Computed values

Ca4MgSi2N6 (Fddd), Si vacancy | r2SCAN with HSE06 band edges | E_ZPL (hole capture, initial charge -1): 1.94 eV | relaxation energy for hole capture in charge state -1: 1.26 eV | mean phonon energy E_ph for capture of a hole by the -1 charge state: 43 meV | Huang–Rhys factor S (lower bound, hole capture, q = -1): 29.3 | classical activation energy for non-radiative capture of a hole by the defect with charge -1: 0.09 eV | emission peak energy for radiative hole capture in charge state -1: 0.68 eV
Cu2I2O4Sr3 (I4/mmm, no. 139) | r2SCAN+rVV10 | convex hull distance ΔE_hull: 1 meV/atom | cohesive energy: 4.58 eV/atom | ρ: 5.57 g cm⁻³ | heat of formation with spin-orbit effects included: -1.994 eV/atom
Yb2O2Se (P-3m1), (0001) surface, ending in O over Yb | r²SCAN | work function: 5.21 eV
Ba3Ga4Si2(20-1) (C2/m, no. 12), terminated by Ga over Ga | r²SCAN | work function: 3.32 eV
LaO12Sb5 (R-3m, no. 166), S_O, Wyckoff position 18h (0.13, 0.87, 0.72) | HSE | trap level E_t − E_v (4+/0): 1.34 eV | trap depth E_c − E_t (4+/0): 3.36 eV
InTe(0001) (R3m, no. 160), terminated by Te over In, from the bulk band edges | HSE | electron affinity: 3.94 eV
monoclinic Al2O9Y4, paired Al-on-Y and Y-on-Al antisites, charge: 0 | r²SCAN | formation energy of a pair of neighbouring anti-site defects: 2.70 eV
In2Se3 (C2/m) | r2SCAN+rVV10 | shortest In–Se distance: 2.51 Å